rev-vdW-DF2 run on SiH3N(CH3)2 adsorbed on the N(CH3)2-precovered, Si-terminated C54-TiSi2(111) surface (3.7 N(CH3)2/nm²), surface cell area 1.36 nm² (remark: an adsorbed state may be short-lived; it may split as it lands) finished: d(C–N) in the adsorbate = 1.45 Å, d(N–Si) in the adsorbate = 1.73 Å, longest Si–H bond in the adsorbed species = 1.50 Å